{"compound": "B2 ScAl", "space_group": "Pm-3m", "system": "with the lattice vectors of ScPt", "method": "rev-vdW-DF2", "bulk modulus [GPa]": 104}
{"compound": "TiSi", "space_group": "Cmmm", "method": "PBEsol", "bulk modulus [GPa]": 144}